{"compound": "β-Si3N4(0001) surface terminated with 6.0 NH2 and 6.0 NH per nm²", "system": "band of the antisymmetric N-H stretch of hydrogen-bonded NH2 bonded to Hf and Si (one mode per cell) at the reacting site after the step N-H* + HfCl4 → N-HfCl3* + HCl, 1.5 nm² cell", "method": "rev-vdW-DF2", "remark": "such values missed their lab check in r2SCAN+rVV10; the product may have lower forms", "harmonic wavenumber [cm-1]": 3352}
{"compound": "reaction SiI* + H* → HI* + Si* on Si-terminated NiSi2(111) precovered with 15.6 Si per nm²", "system": "1.15 nm² cell", "method": "r2SCAN+rVV10//rev-vdW-DF2", "remark": "the same calculation in rev-vdW-DF2 missed its lab check on clean surfaces' barriers; an adsorbed state may be short-lived; the surface itself rearranges; no saddle, and the path may rise further", "energy of the proposed path's top above the separately adsorbed products [eV]": 0.32}
{"compound": "In2O3 (amorphous)", "system": "O atom (of a hydroxyl; neighbours In at 2.19 Å (which has 5 O), In at 2.31 Å (6 O), In at 2.47 Å (5 O); H at 0.974 Å; 0.97 Å from the defect) at interstitial H (charge +1; as a hydroxyl; nearest metals In at 2.6 Å, In at 2.7 Å, In at 3.1 Å, In at 3.3 Å and In at 3.4 Å), 1 eV broadening, energy scale calibrated to ZnO's measured peak", "method": "r2SCAN with a full core hole", "remark": "not checked against measurements; a learned potential made the glass; includes a lasting rearrangement of the glass", "peak cross-section of the O K-edge absorption (1st of 2 peaks) [Mb]": 1.05, "peak cross-section of the O K-edge absorption (2nd of 2 peaks) [Mb]": 1.11}
{"compound": "the aqueous cleavage of the Si-Ge bond of SiH2(GeH3)-GeH3 (a cluster model of SiGe) by HF with H3O⁺", "system": "3 further explicit waters, etchant at 1 mol/L, its parts already together, an alternative to the lowest path found, associative path", "method": "ωB97M-V/SMD//B3LYP-D4", "remark": "this method missed its lab check; rough, as a constrained structure stands in for a saddle; ωB97M-V's barriers for Ge and SiGe are far above those from measured etch rates", "Gibbs energy barrier at 25 °C (largest rise from the reactants or any minimum reached first) [kJ/mol]": 128.7}
{"compound": "In-Ga-O in the amorphous phase (In:Ga at. ratio 1:2)", "system": "O atom (bonded to 1 In and 2 Ga; 2.87 Å from the defect) at an O vacancy (charge 0; the missing O was bonded to 3 Ga; nearest metals Ga at 1.5 Å, Ga at 1.5 Å, Ga at 2.4 Å, Ga at 3.0 Å and Ga at 3.0 Å)", "method": "LAK on r2SCAN geometries", "remark": "such values missed their lab check; a learned potential made the glass", "quadrupole coupling C_Q of ¹⁷O [MHz]": 4.80}
{"compound": "the gas-phase reaction InBr3(py) → InBr3 + pyridine", "system": "py: pyridine", "method": "ωB97M-V//PBE0-D3(BJ)", "remark": "this method missed its lab check", "Gibbs energy of reaction at 700 K and 1 bar [kJ/mol]": 10}
{"compound": "Al adatom on Zr(0001)", "method": "transition-state theory on r2SCAN+rVV10 with PBEsol's prefactor", "remark": "this method missed its lab check on barriers; the slab's magnetism may be an artefact; only a scale, as the barrier is under 3 kT", "rate per path of hopping in the easiest direction (400 °C) [s⁻¹]": 2.7e+11}
{"compound": "TiI4 adsorbed on Al-terminated γ-TiAl(110) precovered with 6.6 I per nm²", "system": "1.37 nm² cell", "method": "RPBE//rev-vdW-DF2", "remark": "the same calculation in rev-vdW-DF2 missed its lab check on clean surfaces; the surface itself rearranges; may include a further rebuilding of the surface", "adsorption energy (negative if bound) [eV]": 0.26}
{"compound": "a shorted capacitor of tetragonal (P4mm) KNbO3 (001) between Rh(001) electrodes", "system": "16 cation planes thick, ending in NbO2 below and KO above, fcc Rh strained to fit the film, abrupt single-domain model, polarized toward the top interface", "method": "TASK on r2SCAN+rVV10 geometries", "remark": "the same calculation in HSE06 missed its lab check; sensitive to the k-mesh; a band edge is near the Fermi level in r2SCAN+rVV10, so carriers may spill into the film", "electron barrier (interface that the polarization points away from) [eV]": 0.34, "electron barrier (interface that the polarization points toward) [eV]": 0.16, "hole barrier (interface that the polarization points away from) [eV]": 2.11, "hole barrier (interface that the polarization points toward) [eV]": 2.28}
{"compound": "parallel bilayer of GaSe-type AlSe on HfSe2 sliding from AbC AbbA to AbC BccB stacking", "system": "sites lettered from the bottom, anions in capitals, strained to a common lattice", "method": "rev-vdW-DF2", "remark": "not checked against measurements", "lattice constant [Å]": 3.745, "change in the electrostatic potential step (vacuum above minus below) [mV]": -70.2, "switchable 2D polarization (half the magnitude of the change in the vertical dipole per area) [pC/m]": 0.311}
{"compound": "4H-silicon carbide", "system": "As incorporated on the Si sublattice complexed with vanadium incorporated on the Si sublattice, 4H polytype, charge +1, spin 1/2, on the hexagonal site of Si and the quasi-cubic site of Si, about Cs symmetry, nucleus: As with 4 C at 1.91 to 1.93 Å, part of the defect, 3.17 Å from the atom with the most spin", "method": "r2SCAN on HSE06 geometries", "remark": "the isotropic part lacks core polarization; in a test radical the isotropic part was over 25% off the all-electron value", "isotropic ⁷⁵As hyperfine coupling a [MHz]": 188, "axial ⁷⁵As hyperfine coupling b (A∥ = a + 2b) [MHz]": 7.60}
{"compound": "In-Ga-O in the amorphous phase (In:Ga at. ratio 1:5)", "system": "O atom (bonded to 1 In and 2 Ga; 3.91 Å from the defect) at interstitial H (charge +1; as a hydroxyl; nearest metals Ga at 2.5 Å, Ga at 2.6 Å, In at 2.7 Å, Ga at 3.2 Å and Ga at 3.4 Å)", "method": "DFT-r2SCAN", "remark": "such values missed their lab check; a learned potential made the glass; includes a lasting rearrangement of the glass", "quadrupole coupling C_Q of ¹⁷O [MHz]": 4.58, "field-gradient asymmetry η": 0.37}
{"compound": "P_Si–H complex near the Si(001)/Si4O5N2 interface", "system": "3.5 Å into the Si from interface 1", "method": "DFT-r2SCAN", "remark": "one site in one model; its depth differs with its charge; not checked against measurements", "binding energy (positive if bound) relative to interstitial H 5.5 Å into the Si (Fermi level at the VBM of Si) [eV]": 0.11, "binding energy (positive if bound) relative to interstitial H 5.5 Å into the Si (Fermi level at mid-gap of Si) [eV]": 0.72, "binding energy (positive if bound) relative to interstitial H 5.5 Å into the Si (Fermi level at the CBM of Si) [eV]": 1.17}
{"compound": "the aqueous cleavage of the Si-C bond of SiF3-CH2Si(OH)3 (a cluster model of SiC or SiCO) by water", "system": "3 further explicit waters, in pure water, associative path", "method": "PBE0-D3(BJ)/SMD//B3LYP-D4", "remark": "this method missed its lab check", "Gibbs energy barrier at 25 °C (largest rise from the reactants or any minimum reached first) [kJ/mol]": 152.4, "log10 of the Eyring rate per bond in s⁻¹ (25 °C, in pure water)": -13.9}
{"compound": "amorphous SiO2 with 4.1 OH per nm²", "system": "reaction O-H* + O-SiMe(OMe)2* → (O)2SiMe(OMe)* + MeOH (later ligand exchange; following O-H* + SiMe(OMe)3 → O-SiMe(OMe)2* + MeOH; the grafted Si is bonded to one O of the surface), 1.45 nm² cell", "method": "r2SCAN+rVV10", "remark": "one patch of a glass that a learned potential made; charges from the smooth valence density", "Bader charge of the reacting Si atom at the transition state [e]": 3.12}
{"compound": "one Ta adatom on a bare (010)-oriented NiSi surface (Pnma cell with its shortest axis along b)", "method": "r2SCAN+rVV10", "remark": "this method missed its lab check on metal adatoms; the adatom is only metastable, as it can enter the surface; a lower site may have been missed; the adatom is metastable, as it's lower once it enters or rearranges the surface; the thin slab distorts; the surface is metastable, as it has a lower form", "adsorption energy from the free atom (negative if bound) [eV]": -7.633}
{"compound": "polar orthorhombic (Pca21) ZrO2 with uncompensated vacancies on 3.12% of the O sites", "system": "(001) film at -2% biaxial strain, Zr32O62 cell, lowest unconstrained path found for polarization reversal in 32 formula units", "method": "DFT (LDA)", "remark": "not checked against measurements; the path passes a structure below both polar states; a path that begins at a vacancy wasn't tried", "switching barrier [meV per formula unit]": 30.5}
{"compound": "(0001) face of bare titanium", "system": "ordered monolayer of the amine C4H11N (R-NH2 → RNH2*, R = butyl), 3.85 molecules per nm², 2 per cell", "method": "r2SCAN+rVV10 on rev-vdW-DF2 geometries", "remark": "not checked against measurements; r2SCAN+rVV10's magnetism here may be an artefact; without spin, though the layer may be magnetic", "reaction energy per molecule (from the uncoated surface and the gas, negative if favourable) [eV]": -1.53}
{"compound": "ZrC", "space_group": "Fm-3m", "system": "Bi migration by the vacancy mechanism, on C's site, paired with a vacancy of C", "method": "PBEsol on r2SCAN geometries", "remark": "not checked against measurements", "solute-vacancy binding energy (positive if they attract) [eV]": 0.23}
{"compound": "amorphous phase of As2Se3", "system": "reaction Se-Se + HCl → Se-Cl + H-Se of one molecule with one Se-Se bond, at one 2.33 Å bond picked as typical, with the attacked Se bonded to 1 Se and 1 As, and the leaving Se to 1 Se and 1 As at an angle of 108° to the bond", "method": "r2SCAN+rVV10", "remark": "a learned potential made the glass", "computed gap of the cell at Γ (before the molecule comes) [eV]": 1.32, "computed gap of the cell at Γ (with the molecule beside it, before it reacts) [eV]": 1.32, "computed gap of the cell at Γ (in the product) [eV]": 1.35}
{"compound": "amorphous 2:1:3 indium-gallium-zinc oxide", "system": "Ga atom (bonded to 5 O; 3.29 Å from the defect) at two interstitial H from a split H2 (charge 0; as one H on metal and a hydroxyl; the metals nearest to either H are Zn at 1.7 Å, Zn at 1.8 Å, Zn at 2.2 Å, In at 2.6 Å and In at 2.8 Å)", "method": "HSE06 on r2SCAN geometries", "remark": "such values missed their lab check; a learned potential made the glass", "quadrupole coupling C_Q of ⁷¹Ga [MHz]": -10.2}
{"compound": "SiH3I on the Co/Si-terminated (110) surface of CoSi2", "method": "detailed balance with unit sticking on optB88-vdW//rev-vdW-DF2", "remark": "the same calculation in rev-vdW-DF2 missed its lab check on binding energies", "log10 of the desorption rate constant in s⁻¹ (200 °C)": 2.6, "log10 of the desorption rate constant in s⁻¹ (300 °C)": 5.0, "log10 of the desorption rate constant in s⁻¹ (400 °C)": 6.6}
{"compound": "Si0.5Ge0.5(100)(2×1) with one F per dimer atom", "system": "etch step F(g) → F (on its neighbour Ge), with none of the surface's bonds parted, though Ge-Ge is stretched to 3.0 Å (the first reaction of F• near the Si-Ge back bond of (*Ge)2(*GeF)SiF), near the site: one Ge atom starts bonded to Si at 2.38, Ge at 2.44, Ge at 2.45, Ge at 2.45 Å, 1.22 nm² cell", "method": "rev-vdW-DF2//r2SCAN+rVV10", "remark": "not checked against measurements; its electronic state is in doubt; one random arrangement of the alloy", "reaction energy (from the separated reactants to the product) [eV]": -3.24}
{"compound": "HF adsorbed on Al-terminated Ni2Al3(10-11)", "method": "detailed balance with unit sticking on rev-vdW-DF2", "remark": "this method missed its lab check on binding energies", "log10 of the desorption rate constant in s⁻¹ (200 °C)": 10.6, "log10 of the desorption rate constant in s⁻¹ (300 °C)": 11.3, "log10 of the desorption rate constant in s⁻¹ (400 °C)": 11.7}